DFT results

monoclinic KMnNpTe₃ (P2₁/m) by r2SCAN+rVV10 => 3p orbital population per K atom (occupied states) 6.0, K 3p-band center vs. VBM (occupied states) -14.55 eV, 3d orbital population per Mn atom (occupied states) 5.4, Mn 3d-band center vs. VBM (occupied states) -3.72 eV, 6d orbital population per Np atom (occupied states) 2.1, 5f orbital population per Np atom (occupied states) 4.2
CsK3ZnSb2 (P63/mmc) by r2SCAN+rVV10 => 5s orbital population per Sb atom (occupied states) 1.8, Sb 5s-band center vs. VBM (occupied states) -7.94 eV, 5p orbital population per Sb atom (occupied states) 4.7, Sb 5p-band center vs. VBM (occupied states) -0.80 eV
MgSiB (R3m) by r2SCAN => 3p orbital population per Si atom (occupied states) 3.0, band center ε_3p − E_F of occupied Si states -4.36 eV, 2p orbital population per B atom (occupied states) 3.2, band center ε_2p − E_F of occupied B states -4.07 eV
TmPdGa (Pnma) by r2SCAN => 5d orbital population per Tm atom (occupied states) 2.0, band center ε_5d − E_F of occupied Tm states -2.64 eV, 4d orbital population per Pd atom (occupied states) 9.2, band center ε_4d − E_F of occupied Pd states -3.67 eV, 4s orbital population per Ga atom (occupied states) 1.2, band center ε_4s − E_F of occupied Ga states -6.72 eV
monoclinic EuY₂Te₄ (P2/m) by r2SCAN+rVV10 => 5p orbital population per Te atom (occupied states) 4.6, band center ε_5p − E_F of occupied Te states -2.86 eV
RhSeF (C2/m) by r2SCAN+rVV10 => 4d orbital population per Rh atom (occupied states) 7.8, Rh 4d-band center vs. VBM (occupied states) -2.00 eV, 4p orbital population per Se atom (occupied states) 3.9, Se 4p-band center vs. VBM (occupied states) -3.58 eV, 2p orbital population per F atom (occupied states) 5.6, F 2p-band center vs. VBM (occupied states) -5.23 eV
hexagonal SmZnGa (P6₃/mmc) by r2SCAN => 5d orbital population per Sm atom (occupied states) 2.3, band center ε_5d − E_F of occupied Sm states -2.05 eV, 3d orbital population per Zn atom (occupied states) 9.9, band center ε_3d − E_F of occupied Zn states -7.40 eV, 4s orbital population per Ga atom (occupied states) 1.3, band center ε_4s − E_F of occupied Ga states -6.44 eV
tetragonal Y₂SnTe (I4₁/amd) by r2SCAN+rVV10 => 4d orbital population per Y atom (occupied states) 2.0, band center ε_4d − E_F of occupied Y states -2.39 eV, 5s orbital population per Sn atom (occupied states) 1.4, band center ε_5s − E_F of occupied Sn states -7.04 eV, 5p orbital population per Sn atom (occupied states) 3.3, band center ε_5p − E_F of occupied Sn states -1.38 eV
hexagonal TaCoRh (P6₃/mmc) by r2SCAN => 5d orbital population per Ta atom (occupied states) 3.9, band center ε_5d − E_F of occupied Ta states -3.28 eV, 3d orbital population per Co atom (occupied states) 7.9, band center ε_3d − E_F of occupied Co states -2.26 eV, 4d orbital population per Rh atom (occupied states) 8.2, band center ε_4d − E_F of occupied Rh states -3.45 eV
tetragonal Sr₂AuZn₄Ga₃ (P4̄m2) by r2SCAN => 4p orbital population per Ga atom (occupied states) 3.3, band center ε_4p − E_F of occupied Ga states -2.31 eV
rhombohedral Rb₄Np₃PuS₈ (R3̄m) by r2SCAN+rVV10 => 4p orbital population per Rb atom (occupied states) 6.0, Rb 4p-band center vs. VBM (occupied states) -11.80 eV, 6d orbital population per Np atom (occupied states) 1.9, 5f orbital population per Np atom (occupied states) 4.2, Np 5f-band center vs. VBM (occupied states) -0.52 eV, 6d orbital population per Pu atom (occupied states) 2.0
orthorhombic LaNbPt₂Sn₂ (Pmn2₁) by r2SCAN => 5d orbital population per Pt atom (occupied states) 8.8, Pt 5d-band center vs. VBM (occupied states) -3.92 eV, 5s orbital population per Sn atom (occupied states) 1.4, Sn 5s-band center vs. VBM (occupied states) -7.59 eV, 5p orbital population per Sn atom (occupied states) 2.9, Sn 5p-band center vs. VBM (occupied states) -2.70 eV
orthorhombic U₂Fe₃Si₅ (Ibam) by r2SCAN => 6d orbital population per U atom (occupied states) 3.1, band center ε_6d − E_F of occupied U states -3.57 eV, 5f orbital population per U atom (occupied states) 2.9, band center ε_5f − E_F of occupied U states -0.78 eV, 3d orbital population per Fe atom (occupied states) 7.0, band center ε_3d − E_F of occupied Fe states -2.18 eV
monoclinic Ca₃AcTi₄O₁₂ (Pm) by r2SCAN+U => 2p orbital population per O atom (occupied states) 5.0, band center ε_2p − E_F of occupied O states -5.30 eV
trigonal GaGeSe₃ (P3̄1m) by r2SCAN+rVV10 => 4s orbital population per Ga atom (occupied states) 1.1, Ga 4s-band center vs. VBM (occupied states) -6.45 eV, 4p orbital population per Ga atom (occupied states) 1.7, 4s orbital population per Ge atom (occupied states) 1.3, Ge 4s-band center vs. VBM (occupied states) -9.21 eV, 4p orbital population per Ge atom (occupied states) 2.4
monoclinic Mg₁₀TiSnO₈(BO₃)₄ (C2/m) by r2SCAN => 3d orbital population per Ti atom (occupied states) 1.9, Ti 3d-band center vs. VBM (occupied states) -2.75 eV, 5s orbital population per Sn atom (occupied states) 0.7, Sn 5s-band center vs. VBM (occupied states) -6.39 eV, 5p orbital population per Sn atom (occupied states) 0.9, Sn 5p-band center vs. VBM (occupied states) -3.61 eV